{"compound": "triclinic TlMo2O2Cl7", "space_group": "P-1, #2", "system": "neutral thallium-on-molybdenum antisite (5-fold site), vs. pure elements, 24 atoms/cell", "method": "PBEsol", "defect formation enthalpy ΔHf [eV]": 4.64}